Computed values

Calculations on BaSr2Fe3O9 [P-3m1, no. 164] with r²SCAN+rVV10 yield a density of states within about 0.4 eV of the Fermi level of 0.161 states/eV per atom, a spin polarisation near the Fermi level of 21.95 % and a largest spin moment on one atom of 3.354 μB.
Calculations on the (010) surface of MoInO4 [Cmmm] (13.6 Å film) with GGA-PBEsol (remark: doubtful: the cell isn't fully relaxed) yield a work function of 4.66 eV.
Calculations on neutral antimony on the phosphorus site (Sb_P) (site 2 of 3) in Ga6P3As2Sb [Pmm2, no. 25] (pure-element reservoirs, 24-atom supercell) with GGA-PBEsol yield a defect formation energy of 0.77 eV.
With r²SCAN, we obtain for cadmium on the palladium site (Cd_Pd) (site 2 of 4) in Pd9NiSn2 [P4/mmm, no. 123] (5.56% Cd-doped) a density of states within about 0.4 eV of the Fermi level of 0.599 states/eV per atom, a spin polarisation near the Fermi level of -23.92 % and a largest spin moment on one atom of 1.289 μB.
Calculations on the (10-11) surface of HfCu2 [P6/mmm, no. 191] (film thickness 20.1 Å) with HSEsol yield a calculated band gap of 0.00 eV.
Calculations on indium on the germanium site (In_Ge) (site 1 of 3) in Ge3Si3C4 [Imm2, no. 44] (sublattice concentration 1/15) with DFT-LDA (remark: doubtful: it includes the strain energy of another functional's geometry) yield a substitution energy of 0.63 eV.
With BEEF-vdW, we obtain for ZrTi3Co4Ni4Zn4 [I222, no. 23] (remark: doubtful: it includes the strain energy of another functional's geometry) an energy of formation of -0.32 eV per atom.
With HISS, we obtain for LaNiO3 [C2/c, no. 15] (remark: doubtful) a largest spin moment on one atom of 1.248 μB.